{"compound": "geikielite (MgTiO3)", "space_group": "R-3", "method": "r2SCAN shifted to the HSE06 gap", "photon energy hν at the 1 per micron onset of direct absorption [eV]": 5.36, "computed energy difference ΔE (absorption onset minus band gap) [eV]": 0.05, "photon energy hν at the 10 per micron onset of direct absorption [eV]": 5.46, "α_dir(589 nm) [per μm]": 0.00, "theoretical maximum power conversion efficiency of a 0.5 μm thick solar cell from direct absorption [%]": 0.0}
{"compound": "Ti5Si", "space_group": "R32", "method": "r2SCAN", "average interband dielectric loss factor ε″ over the 800–2500 nm band": 38}
{"compound": "tetragonal SmTbO2Br2", "space_group": "P4mm", "method": "r2SCAN+rVV10", "minimum Tb–O interatomic distance [Å]": 2.24, "minimum Sm–O interatomic distance [Å]": 2.28, "minimum Sm–Br interatomic distance [Å]": 3.17, "minimum Tb–Br interatomic distance [Å]": 3.19}
{"compound": "triclinic CsCaCo2Cl8", "space_group": "P-1", "method": "r2SCAN+U+rVV10", "average QTAIM atomic volume of Cs [Å³]": 36.6, "average QTAIM atomic volume of Ca [Å³]": 13.2, "average QTAIM atomic volume of Co [Å³]": 12.1, "average QTAIM atomic volume of Cl [Å³]": 31.5}
{"compound": "monoclinic CsCuTiSe3", "space_group": "P2_1/m", "method": "r2SCAN+rVV10 shifted to the HSE06 gap", "n(0)": 3.04, "electronic dielectric constant": 9.25, "n at 589 nm": 3.31, "zero-frequency electronic birefringence Δn(0)": 0.766, "double refraction for 589 nm light": 0.827, "photon energy hν at the 1 per micron onset of direct absorption [eV]": 0.87}
{"compound": "C12H16N2O12", "space_group": "P-1", "method": "r2SCAN+rVV10", "elastic tensor component C44 [GPa]": 17.6, "elastic tensor component C55 [GPa]": 31.1, "elastic tensor component C66 [GPa]": 11.8, "elastic tensor component C14 [GPa]": 10.7, "elastic tensor component C15 [GPa]": 23.7, "elastic tensor component C16 [GPa]": 12.7}
{"compound": "triclinic C16H12CoN8", "space_group": "P-1", "method": "r2SCAN+rVV10", "compression modulus [GPa]": 20}
{"compound": "hexagonal AgNb3Se6", "space_group": "P6_3/mcm", "method": "r2SCAN", "electric field gradient V_zz at Ag [×10²¹ V/m²]": -2.03, "asymmetry parameter of the electric field gradient at Ag": 0.07, "electric field gradient V_zz at Se [×10²¹ V/m²]": -6.08, "asymmetry parameter of the electric field gradient at Se": 0.95}
{"compound": "orthorhombic-I ZrO2", "space_group": "Pbca", "method": "r2SCAN", "E(VB) − E(VB−1) [eV]": 0.00}
{"compound": "orthorhombic Sc2TiIr3", "space_group": "Cmmm", "method": "r2SCAN", "L*": 74, "CIELAB a*": 4, "b*": 3, "metric chroma C*_ab": 5}
{"compound": "Pd3Si", "space_group": "I-4", "method": "r2SCAN", "interband imaginary permittivity ε″ at 3 eV": 11, "interband imaginary permittivity ε″ at 5 eV": 6.2}
{"compound": "monoclinic ZnTeI", "space_group": "C2/m", "method": "r2SCAN+rVV10", "in-plane m_e* [m₀]": 0.55, "m*_DOS (electrons) [m₀]": 0.73, "N_c at 300 K [cm^-3]": 1.6e+19, "energy separation to the next conduction band [eV]": 1.03, "m_h* [m₀]": 0.50, "in-plane m_h* [m₀]": 0.37}
{"compound": "monoclinic Rb5I3Br2", "space_group": "C2/m", "method": "r2SCAN+rVV10", "E(VB) − E(VB−1) [eV]": 0.00}
{"compound": "rhombohedral Ti2Ni2Zn3", "space_group": "R-3m", "method": "r2SCAN", "average QTAIM atomic volume of Ti [Å³]": 10.5, "average QTAIM atomic volume of Ni [Å³]": 15.8, "average QTAIM atomic volume of Zn [Å³]": 14.6}
{"compound": "orthorhombic Zn2GaTaN4", "space_group": "Pmn2_1", "method": "r2SCAN", "average QTAIM atomic volume of Zn [Å³]": 10.7, "average QTAIM atomic volume of Ga [Å³]": 9.3, "average QTAIM atomic volume of Ta [Å³]": 11.6, "average QTAIM atomic volume of N [Å³]": 13.9}
{"compound": "monoclinic Y3Ni4Al2", "space_group": "C2/m", "method": "r2SCAN", "remark": "metallic, and in good metals electrons carry most of the heat", "B/G": 2.71, "longitudinal sound velocity [km s⁻¹]": 5.12, "S-wave velocity V_S [km s⁻¹]": 2.54, "mean sound velocity v_m [km s⁻¹]": 2.85, "Debye temperature θ_D [K]": 325, "minimum phonon thermal conductivity [W/mK]": 0.83}
{"compound": "tetragonal Ca2Sc2Bi2P", "space_group": "I4/mmm", "method": "r2SCAN+rVV10", "L*": 68, "CIELAB a*": 2, "b*": -7, "metric chroma C*_ab": 8}
{"compound": "tetragonal Ti5TaIn2", "space_group": "I4/mmm", "method": "r2SCAN", "Ti 3d electron count per atom (filled states)": 2.9, "centroid of the occupied Ti 3d PDOS (E_F = 0) [eV]": -1.20, "Ta 5d electron count per atom (filled states)": 4.2, "centroid of the occupied Ta 5d PDOS (E_F = 0) [eV]": -1.32, "In 5s electron count per atom (filled states)": 1.2, "centroid of the occupied In 5s PDOS (E_F = 0) [eV]": -6.00}
{"compound": "La5ScMg2", "space_group": "I4/mmm", "method": "r2SCAN", "La 5d electron count per atom (filled states)": 2.6, "centroid of the occupied La 5d PDOS (E_F = 0) [eV]": -1.02, "La 4f electron count per atom (filled states)": 0.1, "centroid of the occupied La 4f PDOS (E_F = 0) [eV]": -0.60, "Sc 3d electron count per atom (filled states)": 1.6, "centroid of the occupied Sc 3d PDOS (E_F = 0) [eV]": -0.75}
{"compound": "monoclinic PtAu3", "space_group": "C2/m", "method": "r2SCAN", "plasma frequency ω_p [eV]": 6.71, "square root of the mean-square Fermi velocity [×10⁵ m/s]": 8.86, "electrical resistivity times electron MFP [×10⁻¹⁶ Ω m²]": 10.2, "minimum plasma frequency [eV]": 6.42, "Drude plasma energy (maximum over directions) [eV]": 6.89, "resistivity × MFP along the best axis [×10⁻¹⁶ Ω m²]": 8.97}
{"compound": "rhombohedral Mn3FeTe6", "space_group": "R3", "method": "r2SCAN", "plasma frequency ω_p [eV]": 2.26, "square root of the mean-square Fermi velocity [×10⁵ m/s]": 3.67, "electrical resistivity times electron MFP [×10⁻¹⁶ Ω m²]": 38.6, "minimum plasma frequency [eV]": 1.93, "Drude plasma energy (maximum over directions) [eV]": 2.81, "resistivity × MFP along the best axis [×10⁻¹⁶ Ω m²]": 26.8}
{"compound": "orthorhombic RbK2CrO4", "space_group": "Fmm2", "method": "r2SCAN+U", "largest on-site spin moment (sphere-integrated) [μB]": 0.77}
{"compound": "monoclinic Sr2Pd3Ge2", "space_group": "C2/m", "method": "r2SCAN", "remark": "metallic, and in good metals electrons carry most of the heat", "B/G": 2.40, "longitudinal sound velocity [km s⁻¹]": 3.82, "S-wave velocity V_S [km s⁻¹]": 1.98, "mean sound velocity v_m [km s⁻¹]": 2.21, "Debye temperature θ_D [K]": 235, "minimum phonon thermal conductivity [W/mK]": 0.55}
{"compound": "orthorhombic CsUNpO6", "space_group": "Imma", "method": "r2SCAN+U", "average QTAIM atomic volume of Cs [Å³]": 41.6, "average QTAIM atomic volume of U [Å³]": 14.3, "average QTAIM atomic volume of Np [Å³]": 15.2, "average QTAIM atomic volume of O [Å³]": 17.0}